We ran r²SCAN + defect scattering theory on the Cu_Mo defect in Mo in Im-3m and found that its residual resistivity in the dilute limit is 5.54 μΩ cm per at.%.

We ran r2SCAN on an O atom (bonded to 3 Ga; 2.65 Å from the defect) at an O vacancy (charge +2; the missing O was bonded to 3 Ga and 1 Zn; nearest metals Ga at 1.9 Å, Zn at 2.4 Å, Ga at 2.4 Å, Ga at 2.5 Å and Ga at 3.2 Å) in amorphous Ga-Zn-O with Ga:Zn = 5:1 (remark: such values missed their lab check; a learned potential made the glass) and found that its quadrupole coupling C_Q of ¹⁷O is 6.19 MHz and its field-gradient asymmetry η is 0.65.

When a gold film strained to the in-plane lattice constant of bare, titanium-terminated TiN(111) (1 monolayer) is calculated with r²SCAN+rVV10 (remark: the slab's magnetism may be an artefact), the work function is 4.37 eV, the shortest distance from the first layer to substrate Ti is 2.76 Å, the Bader charge per atom of the first layer is -0.60 e, the magnitude of the top layer's Hirshfeld spin moment per atom is 0.00 μB and the top layer's d-band centre relative to the Fermi level is -4.33 eV.

When the reaction C3H9OSi* + H* → C3H10OSi at a full inhibitor layer of hexamethyldisilazane (bound by SiMe3(NHSiMe3) + H* → SiC3H9* + SiC3H11N; 2.8 per nm²) on amorphous SiO2 surface with an OH density of 4.1 nm⁻² (1.45 nm² cell) is calculated with transition-state theory on optB88-vdW//r²SCAN+rVV10 (remark: r2SCAN+rVV10 missed its lab check on layers' densities and losses; one patch of a glass that a learned potential made; the slab has a lower form; with estimated vibrations), the Arrhenius activation energy of desorption of the gaseous product (250 °C) is 0.73 eV and the log10 of the rate constant of desorption of the gaseous product in s⁻¹ (250 °C) is 10.4.

When the (21-34) twin boundary in WC-type WC is calculated with r²SCAN + Landauer transport (remark: this method missed its lab check on pure metals' clean boundaries), the specific resistance is 9.33 fΩ m², the mean electron reflection probability is 71.1 % and the Landauer conductance per area is 0.07623 ×10¹⁵ S/m².

When Co(tmeda)(CH3)Cl adsorbed on Al/Co-terminated CoAl(110) (tmeda: tetramethylethylenediamine) is calculated with optB88-vdW//rev-vdW-DF2 (remark: the same calculation in rev-vdW-DF2 missed its lab check; some starts fell apart, so it may be short-lived), the formation energy (against Co(s), CH4(g), NH3(g), HCl(g) and H2(g)) is 4.52 eV.

We ran LC-ωPBE-D3(BJ)/SMD//B3LYP-D4 on Ge-Si bond breaking by HF2⁻(aq) in SiGe modeled as a GeH(GeH3)(SiH3)-SiH3 cluster (3 further explicit waters, etchant at 1 mol/L, direct path with no adduct) (remark: this method missed its lab check; ωB97M-V's barriers for Ge and SiGe are far above those from measured etch rates) and found that its Gibbs energy barrier at 25 °C (largest rise from the reactants or any minimum reached first) is 183.3 kJ/mol and its log10 of the Eyring rate per bond in s⁻¹ (25 °C, 1 mol/L of etchant) is -19.3.

We ran r²SCAN+rVV10 on the reaction 1/2 F2(g) → F(surface) on bare Cu(111) following fluorine adsorption, 27.3 × 10¹⁴ cm⁻² F added (0.66 nm² cell) (remark: this method missed its lab check; a rebuilt layer, which a real surface needn't reach) and found that its mean reaction energy (from zero up to this coverage) is -2.83 eV and its mean reaction energy (from 18.2 per nm² up to this coverage) is -2.72 eV.

When the electron-induced loss of a singly charged iodine cation from gas-phase GeCl2I2 leaving neutral GeCl2I and 2 free electrons is calculated with ωB97M-V//ωB97X-D3(BJ) (remark: not checked against measurements), the thermochemical threshold energy at 0 K is 12.65 eV.

When the reaction N-H* + Ru(EtCp)2 → N-Ru(EtCp)* + EtCpH (Ru(EtCp)2 = bis(ethylcyclopentadienyl)ruthenium) at a full inhibitor layer of dichlorodimethylsilane (bound by SiMe2Cl2 + H* → SiC2H6Cl* + HCl; 2.6 per nm²) on amorphous Si3N4 with 4.3 NH2 and 4.3 NH per nm² (1.16 nm² cell, gas at 10 Pa) is calculated with transition-state theory on HSE06-D3(BJ)//r²SCAN+rVV10 (remark: not checked against measurements; a higher saddle may lie on the way; an unconfirmed saddle; its edge-sharing tetrahedra may be unusually reactive; one patch of a glass that a learned potential made; the slab has a lower form; with estimated vibrations), the Arrhenius activation energy of the reaction from the adsorbed state (250 °C) is 4.27 eV, the log10 of the rate constant of the reaction from the adsorbed state in s⁻¹ (250 °C) is -28.2, the log10 of the reverse rate constant in s⁻¹ (250 °C) is 10.9 and the log10 of the reaction probability per collision (250 °C) is -39.0.

When one Mn atom on free-standing graphene with a divacancy whose 4 rim atoms are replaced by N is calculated with RPBE on r²SCAN+rVV10 geometries (remark: the same calculation in r2SCAN+rVV10 missed its lab check), the binding energy (at its deepest site, against the free atom, positive if bound) is 5.72 eV and the energy relative to an adatom on the pristine sheet (at its deepest site) is -5.96 eV.

We ran ωB97M-V//ωB97X-D3(BJ) on the gas-phase dissociation SnH3(OSiMe3)⁻ → SnH3 + OSiMe3⁻ (remark: not checked against measurements) and found that its dissociation energy at 0 K is 1.27 eV.